| Formula | Case | Method | Remark | Result |
|---|---|---|---|---|
| gaseous Ag(O2CH)⁺ | doublet, cation of: (formato)silver | ωB97X-D3(BJ) | - | Ag Hirshfeld charge 0.77 e; Hirshfeld charge on the formato ligand 0.24 e; Hirshfeld spin population ρ_spin(Ag) 0.03; Hirshfeld spin population on the formato ligand 0.97 |
| the reaction 4 AlH3(N(CH3)3)(g) + NiCp(NO)(g) → NiAl3(s) + AlCp(g) + 4 N(CH3)3(g) + 7/2 H2(g) + NH3(g) + H2O(g) | - | optB88-vdW//rev-vdW-DF2 | this method missed its lab check, putting depositions too far uphill | reaction energy without zero-point or thermal corrections -3.36 eV; reaction Gibbs energy at 200 °C with all gaseous species at partial pressures of 1 bar -6.44 eV; reaction Gibbs energy at 300 °C with all gaseous species at partial pressures of 1 bar -7.12 eV; reaction Gibbs energy at 400 °C with all gaseous species at partial pressures of 1 bar -7.79 eV |
| amorphous indium gallium zinc oxide with an atomic ratio of In:Ga:Zn = 1:2:1 | O atom (neighbours Ga at 1.82 Å (which has 4 O), Ga at 1.89 Å (5 O), In at 2.09 Å (5 O); 2.66 Å from the defect) at an O vacancy (charge 0; the missing O was bonded to 1 In, 2 Ga and 1 Zn; nearest metals Ga at 1.6 Å, In at 1.7 Å, Ga at 2.5 Å, Zn at 2.6 Å and In at 3.8 Å) | DFT-r2SCAN | not checked against measurements; a learned potential made the glass; with the core hole its sign may differ | O 1s binding energy shift in the initial-state approximation, relative to the O mean in the pristine film 0.08 eV; initial-state ΔBE(O 1s) vs. the same atom without the defect 0.27 eV |
| rearranged form of amorphous Al2O3 with OH, after replacing 3.6 OH per nm² by Cl | removal of one surface atom as AlCl3(g), 1.11 nm² cell | RPBE//r2SCAN+rVV10 | not checked against measurements; a rebuilt layer, which a real surface needn't reach; an upper bound; one patch of a glass that a learned potential made | energy cost of removal at the easiest site found, with any ligands abstracted from the surface 3.96 eV |
| β-Si3N4(0001) with 6.0 OH and 6.0 NH per nm² | band of the Si-O stretch of OH bonded to Si (mixed with the antisymmetric Si-N stretch of NH bonded to two Si; motion of the slab's own bonds; 15 modes per cell), 1.5 nm² cell | rev-vdW-DF2 | such values missed their lab check in r2SCAN+rVV10 | harmonic vibrational frequency (intensity-weighted average) 909 1/cm |
| gaseous WO(NMe2)2 | name: bis(dimethylamido)oxotungsten | ωB97M-V without VV10//ωB97X-D3(BJ) | - | μ 4.06 D |
| gaseous GaF3(PMe3) | name: trifluoro(trimethylphosphine)gallium | ωB97M-V//ωB97X-D3(BJ) | not checked against measurements | ionisation energy (vertical) 10.67 eV; IE_ad (cation made up of loosely associated fragments) 9.17 eV; adiabatic electron affinity for forming the anion as weakly bound fragments 0.57 eV; vertical electron detachment energy of the weakly bound anionic fragment complex 3.63 eV |
| breakdown of surface-bound AlH(CH3)2 to adsorbed AlH(CH3) and CH3 fragments on Al-terminated θ-CuAl2(001) precovered with 21.9 × 10¹⁴ Cu atoms/cm² | supercell area of 1.46 nm² | harmonic transition-state theory on rev-vdW-DF2 | this method missed its lab check on clean surfaces' barriers; the layer has a lower arrangement that the search missed; the surface itself rearranges; counts from the reactant's rearranged layer; the top may be too high, as its layer is in a higher form than the reactant's; the layer is metastable | log₁₀ of the surface reaction probability per collision from the gas phase at 300 °C 0.0 |
| N vacancy at the 180° domain wall on (11-20) in wurtzite AlN | armchair IDB, q = +3, 107 Å² of boundary per defect | LDA on r2SCAN+rVV10 geometries | not checked against measurements; uncorrected for its images' field, which can attract the wall | defect–wall interaction energy, with attraction counted as positive 0.326 eV; absolute difference in defect energy between the two domains 0.000 eV |
| polar orthorhombic (Pca21) ZrO2 with Mn on 6.25% of the cation sites and compensating vacancies on 3.12% of the O sites | σ = 0, Zr30Mn2O62 SQS (one configuration), monodomain, direction 1 = longest axis, direction 3 = +P defined from the fluorite structure | DFT-HSE06 | not checked against measurements | elastic tensor component C44 77 GPa; elastic tensor component C55 67 GPa; elastic tensor component C66 101 GPa |
| TiO2 (anatase, 8 f.u. cell, 2 Sn in place of Ti) | single quasirandom supercell with C2/m symmetry at zero stress, a ≤ b along the ideal anatase axes | DFT (LDA) | the same calculation in r2SCAN+rVV10 missed its lab check | wavenumber of the soft transverse optical phonon polarised along a 139 1/cm; soft-mode frequency along the b axis 54 1/cm; polar soft-mode frequency ωSM along c 323 1/cm; soft-mode fraction of the ionic dielectric constant along a 0.46; relative weight of the soft mode in the phonon part of the permittivity (E ∥ b) 0.12; soft-mode share of the c-axis lattice permittivity 0.35 |
| sinoite (disilicon dinitride oxide) | Zn substitutional on Si (ZnSi), charge 0, spin 1, about C1 symmetry, nucleus: O with 2 Si at 1.61 to 1.64 Å, 2.66 Å from the atom with the most spin | DFT-HSE06 | - | ¹⁷O A-tensor eigenvalue of smallest magnitude -3.23 MHz; intermediate-magnitude principal value of the ¹⁷O hyperfine tensor -3.35 MHz; largest-magnitude principal value of the ¹⁷O hyperfine tensor -8.82 MHz; core spin-polarisation contribution to A_iso(¹⁷O) 1.33 MHz |